| Compound | Space group | Functional | Bulk elastic modulus [GPa] |
|---|---|---|---|
| Ga3AsS3 | Cm | r2SCAN+rVV10 | 55 |
| Sr18NiTi6Ge2O36 | Fmmm | DFT-r2SCAN | 136 |
| AgGaMgSe₃ | Cm, no. 8 | r2SCAN+rVV10 | 56 |
| BiNa₃Sb₂Se₆ | P1̄, no. 2 | DFT-r2SCAN | 21 |
| MgWMoN4 | P2/m | DFT-r2SCAN | 300 |
| PbCeTeO6 | Pna21 | DFT-PBEsol | 83 |
| AsMgNTh | P4/nmm, no. 129 | DFT-r2SCAN | 77 |
| Zr3V5Si | C2/m | DFT-r2SCAN | 107 |
| Ge₂Ir₃ | P3̄m1, no. 164 | DFT-r2SCAN | 227 |
| Br₄CdLi₂ | Cmmm, no. 65 | r2SCAN+rVV10 | 25 |
| Bi17W3O33 | P1 | r2SCAN+U | 47 |
| Ag₃Eu₆Te₁₄Tl | P6₃/mcm, no. 193 | r2SCAN+rVV10 | 43 |
| FeCo3Ni4 | P4/mmm | DFT-r2SCAN | 216 |
| BaO₁₂W₆ | R3̄, no. 148 | DFT-r2SCAN | 123 |
| As₂S₂Se | Pnma, no. 62 | r2SCAN+rVV10 | 18 |
| BHf₃N₂ | Immm, no. 71 | DFT-r2SCAN | 241 |
| La5GaTi4O17 | Pnnm | DFT-r2SCAN | 156 |
| Br₄CsMo | P2/m, no. 10 | DFT-r2SCAN | 9 |
| AsIrS | Pca2₁, no. 29 | r2SCAN+rVV10 | 189 |
| Bi2SeS2 | R3m | r2SCAN+rVV10 | 35 |
| LiTa4C4 | I4/m | DFT-PBEsol | 205 |
| La₃Lu₅Pd₄ | Pm, no. 6 | DFT-r2SCAN | 62 |
| In₂RbSe₄Tl | P4/nbm, no. 125 | r2SCAN+rVV10 | 29 |
| sodalite-type B₃C₃Sr | - | DFT-r2SCAN | 231 |
| Fe₈MnZr₃ | R3m, no. 160 | DFT-r2SCAN | 142 |
| GaSeSi | P3̄m1, no. 164 | r2SCAN+D4 | 39 |
| FeMn₄N₆Zn | C2/m, no. 12 | DFT-r2SCAN | 222 |
| CoLaN₂ | I4̄2d, no. 122 | DFT-r2SCAN | 152 |
| B₄Ta₂W | Imm2, no. 44 | DFT-PBEsol | 328 |
| delta′-Ti2N | I41/amd | DFT-r2SCAN | 193 |
| AgAsGa₂S₂ | P6₃mc, no. 186 | DFT-r2SCAN | 69 |
| Si13As9 | C2/m | DFT-r2SCAN | 19 |